DFT results

The (001) surface of WP4 [C2/c, No. 15] (8.1 Å slab) was studied in r²SCAN+SOC, where its average DOS within approximately ±0.2 eV of the Fermi level equals 0.401 states/eV per atom.
Within mBEEF, the (0001) surface of In3Au2 [P6_3/mmc, No. 194] (19.9 Å slab) (remark: doubtful) is found to have an average DOS within approximately ±0.2 eV of the Fermi level of 0.393 states/eV per atom.